DD-PBE0 on HSE06 geometries run on diamond cubic Si, interstitial titanium atom, charge +1, spin 3/2, about Td symmetry, nucleus: Si with 4 Si at 2.35 to 2.42 Å and 1 Ti at 2.77 Å, 2.77 Å from the atom with the most spin, mean of 6 alike (remark: the isotropic part lacks core polarization) finished: isotropic ²⁹Si hyperfine coupling a = 0.95 MHz, axial ²⁹Si hyperfine coupling b (A∥ = a + 2b) = -3.34 MHz